Calculated properties

[DFT (r2SCAN)] Cu5AlO4 in Pnna: density = 5.86 g/cm³, energy above competing phases = 142 meV/atom, cohesive energy = 4.52 eV/atom, states at Fermi level = 0.11 per eV per atom
[DFT (r2SCAN)] LiAg2VO4 in P42/mcm: density = 5.28 g/cm³, energy above competing phases = 43 meV/atom, cohesive energy = 4.57 eV/atom
[DFT (r2SCAN)] BeB4O6(OH)2 in P21: density = 2.87 g/cm³, energy above competing phases = 24 meV/atom, cohesive energy = 6.04 eV/atom
[r2SCAN+rVV10] Ni2Cr2Se5 in C2/m: density = 6.15 g/cm³, energy above competing phases = 59 meV/atom, cohesive energy = 3.99 eV/atom